Computed values

SnBiTe3 (space group P-31m) was studied in revPBE0, where its calculated E_gap equals 1.1 eV.
The (11-20) surface of Ta4Mo3 (space group R3m) (9.1 Å film) was studied in DFT-HSE06, where its calculated E_gap equals 0.0 eV.
Within DFT-HSE06, MnZnCr3AlSe8 (space group R3m) is found to have a calculated E_gap of 1.3 eV.
Within DFT-HSE06, InRh4Se8 (space group F-43m, no. 216) is found to have a calculated E_gap of 0.0 eV.